Computed values

Q: What does transition-state theory on r2SCAN+rVV10 give for the reaction O-H* + MoO2Cl2 → O-MoO2Cl* + HCl at a full inhibitor layer of trimethoxy(propyl)silane (bound by Si(nPr)(OMe)3 + H* → SiC5H13O2* + CH4O; 2.8 per nm²) on amorphous SiO2 with 4.1 OH/nm² (1.45 nm² surface unit cell, gas-phase pressure of 10 Pa) (remark: not checked against measurements; one patch of a glass that a learned potential made; the slab has a lower form; with estimated vibrations)?
A: The log₁₀ of the net reaction rate per surface site (s⁻¹) at 250 °C, side reactions ignored is -9.7, the log₁₀ of the net reaction rate per surface site (s⁻¹) at 400 °C, side reactions ignored is -7.8 and the log₁₀ of the net reaction rate per surface site (s⁻¹) at 550 °C, side reactions ignored is -6.6.